Simulation summary

| compound | system | functional | interatomic distance from P to each of its 2 nearest O among the neighbours of P and of its original site [Å] | k_stretch(P–O) for the 2 nearest O neighbouring P or its starting site [eV/Å²] | d(P–Sn) for the nearest Sn atom among the neighbours of P and of its original site [Å] | P–Sn stretching force constant for the nearest Sn among the neighbors of P and of its initial site [eV/Å²] | length of each of the 2nd through 3rd shortest P–Sn contacts, counting neighbors of P and of its unrelaxed position [Å] | P–Sn bond-stretching force constant k (2nd–3rd closest Sn among the neighbours of P and of its original site) [eV/Å²] |
|---|---|---|---|---|---|---|---|---|
| cassiterite (SnO2) | P_O, charge state +3, P relaxed off-center, resembling an interstitial–vacancy pair | r2SCAN | 1.64 | 19.0 | 2.39 | 15.0 | 3.10 | 1.6 |